Computed values

| crystal | symmetry | case | theory | result |
|---|---|---|---|---|
| C11b Zr2Cu | - | - | DFT-LDA | density of electronic states g(E) within roughly 0.2 eV on either side of the Fermi level 0.617 states/eV per atom; average Fermi velocity 4.024 10⁵ m/s |
| ZnMnAsF | P3m1, #156 | under 6 GPa | DFT-LDA | density of electronic states g(E) within roughly 0.2 eV on either side of the Fermi level 0.331 states/eV per atom; average Fermi velocity 4.109 10⁵ m/s; spin polarisation near the Fermi level -27.97 %; highest spin magnetic moment among all atomic sites 4.410 Bohr magnetons |
| Al4Ag | I4/mmm, #139 | constrained to the CuAl4 lattice | DFT-LDA | density of electronic states g(E) within roughly 0.2 eV on either side of the Fermi level 0.308 states/eV per atom |
| NiAs-type BiPt | P6_3/mmc, #194 | - | GGA-PBEsol | density of electronic states g(E) within roughly 0.2 eV on either side of the Fermi level 0.463 states/eV per atom; average Fermi velocity 8.979 10⁵ m/s |